Q: What does rev-vdW-DF2 give for the decomposition of Ni(PF3)4* to Ni(PF3)3* + PF3* on CH3CH(CH2)CH3-covered Al/Ni-terminated NiAl(110) at 1.8 CH3CH(CH2)CH3/nm² (A = 1.64 nm²) (remark: this method missed its lab check on clean surfaces' barriers; only an estimate, as no saddle converged)?
A: The activation barrier from the adsorbed reactant is 1.45 eV, the energy of the transition state relative to the gas-phase reactant is 0.82 eV and the energy of the transition state less that on the clean surface, both relative to the gas is -0.03 eV.